DFT results

| Compound | Case | Theory | Remark | Result |
|---|---|---|---|---|
| AlMe2(OiPr) adsorbed on amorphous HfO2 with 6.7 OH per nm² | molecular adsorption, coverage 0.84 nm⁻² | r²SCAN+rVV10 | not checked against measurements; one small patch, and a learned potential made the glass; counts from the monomer, though the vapour can be largely dimers | Ead (negative values indicate attraction to the surface) -2.68 eV |
| pyridine adsorbed on bare anatase TiO2(101) | molecular adsorption, coverage 0.86 nm⁻² | HSE06-D3//r²SCAN+rVV10 | - | Ead (negative values indicate attraction to the surface) -1.43 eV |
| EtOH adsorbed on Si(111), with one Cl on each top Si atom | molecular adsorption, coverage 0.87 nm⁻² | ωB97M-V//r²SCAN+rVV10 | not checked against measurements | Ead (negative values indicate attraction to the surface) -0.25 eV |
| MoOI4 on (110)-oriented tetragonal MoSi2 with a mixed Mo/Si terminating layer | - | r²SCAN+rVV10//rev-vdW-DF2 | the same calculation in rev-vdW-DF2 missed its lab check | adsorption energy, with more negative values meaning stronger binding -6.81 eV; formation energy (reference phases: Mo(s), HI(g), H2O(g), H2(g)) -7.71 eV |
| SiH2F2 adsorbed on Si-terminated MnP-type RhSi(011) (axes b < a < c) | - | RPBE//rev-vdW-DF2 | the same calculation in rev-vdW-DF2 missed its lab check; some starts fell apart, so it may be short-lived | adsorption energy, with more negative values meaning stronger binding 0.06 eV; formation energy relative to HF(g), SiH4(g) and H2(g) -2.16 eV |
| AlCl adsorbed on the Ir(111) surface | - | optB88-vdW//rev-vdW-DF2 | the same calculation in rev-vdW-DF2 missed its lab check | adsorption energy, with more negative values meaning stronger binding -3.51 eV; formation energy, ΔE_form, using solid Al, HCl gas and H2 gas as references -3.31 eV |
| H2O on the clean SrO-terminated tetragonal SrTiO3(001) surface | molecular adsorption, coverage 0.83 nm⁻² | r²SCAN+rVV10 | the real surface's reconstruction is left out; at best metastable, as a reacted form is lower in r2SCAN+rVV10 | Ead (negative values indicate attraction to the surface) -1.13 eV |
| TiCl4 on fluorinated wurtzite ZnO(0001) (5.6 bridging F/nm²) | molecular adsorption, coverage 0.92 nm⁻² | HSE06-D3//r²SCAN+rVV10 | not checked against measurements; partly dissociated, with a bond stretched by over 18%; the slab has an unscreened polarization field; a bond of the surface opens | Ead (negative values indicate attraction to the surface) -2.51 eV |
| SiO/Al3Sc(111) with mixed Al/Sc termination | - | r²SCAN+rVV10//rev-vdW-DF2 | the same calculation in rev-vdW-DF2 missed its lab check | adsorption energy, with more negative values meaning stronger binding -2.96 eV; formation energy relative to H2O(g), SiH4(g) and H2(g) -1.21 eV |
| Hf(OtBu)4 adsorbed on bare Ru(0001) | molecular adsorption, coverage 0.63 nm⁻² | rev-vdW-DF2 | the same calculation in r2SCAN+rVV10 missed its lab check | Ead (negative values indicate attraction to the surface) -2.10 eV |
| Cu(acac)2 adsorbed on α-cristobalite SiO2(101) with 4.9 single silanols per nm² | coverage 0.61 per nm², intact | rev-vdW-DF2//r²SCAN+rVV10 | the same calculation in r2SCAN+rVV10 missed its lab check | Ead (negative values indicate attraction to the surface) -1.45 eV |
| AlMe2Cl adsorbed on fluorinated bixbyite Y2O3(111), with 9.3 F per nm² | molecular adsorption, coverage 0.52 nm⁻² | rev-vdW-DF2//r²SCAN+rVV10 | not checked against measurements; one of several forms of this termination; counts from the monomer, though the vapour can be largely dimers | Ead (negative values indicate attraction to the surface) -2.26 eV |